Calculated properties

With r²SCAN+SOC, we obtain for Nb4Ti4Se3S in I4mm, no. 107 (remark: doubtful: it includes the strain energy of another functional's geometry) a mixing enthalpy with respect to P4/nmm TiNbSe and P4/nmm TiNbS of 2.335 meV per atom.